Calculated properties

formula, case, functional, electron affinity [eV]
tetragonal double perovskite Sr2GaSbO6, "(001) surface plane, Sr2O2-terminated, with GaSbO4 beneath, from the bulk band edges", HSE06, 1.65